Within rev-vdW-DF2//r²SCAN+rVV10, BuOH adsorbed on amorphous Si2N2O with 1.7 NH2, 3.4 OH and 3.4 NH per nm² (associative (non-dissociative) adsorption at 0.85 nm⁻²) (remark: not checked against measurements; one small patch, and a learned potential made the glass; the surface is metastable, as it has a lower form) is found to have an E$_{slab}$+ads − E$_{slab}$ − E$_{ads}$,free of -1.06 eV.